BaZrO3 (perovskite, 8 f.u.) with 1 Ga-for-Zr and 1 Nb-for-Zr substitutions, space group C2/m, lowest-energy configuration sampled, fully relaxed at zero pressure; r2SCAN+rVV10 (remark: not checked against measurements; its symmetry isn't settled); ECN of Zr: 6; largest zirconium shift from the ideal position: 0.00 angstrom; avg. bond distance for Nb: 2.003 angstrom; length of the shortest bond to any niobium atom: 1.991 angstrom; ECN of Nb: 6; largest niobium shift from the ideal position: 0.00 angstrom
perovskite SrZrO3 with 1 Al for Zr and 1 Ta for Zr in 8 formula units, lowest arrangement found, stress-free, space group P-1; r2SCAN+rVV10 (remark: not checked against measurements); ECN of Zr: 6; largest zirconium shift from the ideal position: 0.00 angstrom; avg. bond distance for Ta: 1.991 angstrom; length of the shortest bond to any tantalum atom: 1.987 angstrom; ECN of Ta: 6; largest tantalum shift from the ideal position: 0.00 angstrom